DFT results

VNi2PO7 (space group No. 8), point defect Pd_Ni, on 1 of 6 sublattice sites | PBEsol+DMFT | largest screened d-shell local moment in the paramagnetic phase: 1.885 μ_B | maximum equal-time d-shell moment: 1.919 μ_B
Ba3Sc2Cu2O5S2 (space group I4/mmm), Cd substituting for Cu, 1 in 4 | DFT-r2SCAN | lattice parameter along the a axis: 4.165 Å | c-axis length: 27.84 Å | average distance from the dopant site to its 4 nearest neighbors: 2.698 Å | per-atom volume change ΔV/V0: 3.545 %